Simulation summary

Formula  Symmetry  Method  Formation energy per atom [eV per atom]
IrCoGe (iridium cobalt germanide)  #129  PBEsol  -0.1
SrInBi2  P4/mmm  RPA@r²SCAN  -0.5